Calculated properties

Task: estimate the PET-MAD-S 1.6 (machine-learned potential) result for orthorhombic In2RhIr in Pmmm, No. 47 (remark: doubtful: it relaxed to a cell whose proportions differ from the given one's by over 8%).
Answer: minimum optical phonon frequency ω_min at the Γ point (imaginary modes negative) 100.6 cm^-1

Task: estimate the PBEsol result for orthorhombic ordered Sc0.5In0.5N in Pmmn, No. 59 (-1% uniaxial strain along [001]).
Answer: energy difference ΔE with respect to the unstrained lattice 1.173 meV atom⁻¹ and uniaxial normal stress (compression negative) -3.009 GPa

Q: What does r2SCAN+rVV10 give for monoclinic AgNi4 in C2/m, No. 12?
A: The average DOS within approximately ±0.4 eV of the Fermi level is 1.074 states/eV per atom, the spin polarisation near the Fermi level is -71.75 % and the largest on-site spin moment is 0.824 μ_B.

Q: What does PET-OMat-S+D3(BJ) (machine-learned potential) give for RbMg4P2As in P4/mmm?
A: The volume per atom is 23.9 A^3/atom.

Q: What does rMS-RPBEl give for tetragonal InAg2BS4 in I-4, No. 82?
A: The formation enthalpy is -0.25 eV/atom.

Q: What does r²SCAN give for orthorhombic ordered Ba0.5Sr0.5 in Cmmm, No. 65 (remark: without LO-TO splitting)?
A: The highest phonon wavenumber at q = 0 (without LO–TO splitting) is 86 cm^-1.

Q: What does BEEF-vdW give for Pb2SnSSe2 in P-3m1 (-1% biaxial strain in the (10-10) plane)?
A: The minimum optical phonon frequency ω_min at the Γ point (imaginary modes negative) is -34.76 cm^-1.

Q: What does rev-vdW-DF2 give for orthorhombic ZrSi2CGe2 in Imm2, No. 44 (remark: doubtful)?
A: The average DOS within approximately ±0.2 eV of the Fermi level is 0.394 states/eV per atom.